Computed values

| compound | symmetry | case | method | remark | result |
|---|---|---|---|---|---|
| rutile germanium dioxide | P42/mnm | O vacancy, charge +1, spin 1/2, about C2v symmetry, nucleus: Ge with 5 O at 1.78 to 1.85 Å, 3.7 Å from the atom with the most spin | DD-PBE0 on HSE06 geometries | this charge is never the stable one | quadrupole coupling eQVzz/h of ⁷³Ge -25.1 MHz; net spin on the atom (in its Voronoi cell) 0.059 electrons |
| wurtzite GaN | P63mc | Ge on Ga's site next to a vacancy of Ga, charge +1, spin 3/2, about C1 symmetry, nucleus: Ge with 4 N at 1.81 to 1.90 Å, part of the defect, 5.13 Å from the atom with the most spin | r2SCAN on HSE06 geometries | the ground state is unsure | quadrupole coupling eQVzz/h of ⁷³Ge 29.0 MHz; net spin on the atom (in its Voronoi cell) -0.002 electrons |
| alpha-quartz silica | P3221 | Ge–F complex (Ge(Si)–F(i)), charge 0, spin 1/2, about C1 symmetry, nucleus: Ge with 4 O at 1.72 to 1.97 Å and 1 F at 1.82 Å, part of the defect, 1.97 Å from the atom with the most spin | HSE06 | HSE06, which gave the structure, may spread the hole too far | quadrupole coupling eQVzz/h of ⁷³Ge -37.5 MHz; field-gradient asymmetry η 0.17; net spin on the atom (in its Voronoi cell) -0.011 electrons; net s spin on the atom (in its PAW sphere) -0.004 electrons; net p spin on the atom (in its PAW sphere) -0.008 electrons; net d spin on the atom (in its PAW sphere) -0.001 electrons |
| β-Si3N4 | P63/m | Ge on Si's site next to a vacancy of Si, charge -1, spin 1/2, about C1 symmetry, nucleus: Ge with 4 N at 1.80 to 1.87 Å, part of the defect, 3.73 Å from the atom with the most spin | PBEsol on HSE06 geometries | - | quadrupole coupling eQVzz/h of ⁷³Ge -39.8 MHz; net spin on the atom (in its Voronoi cell) 0.000 electrons |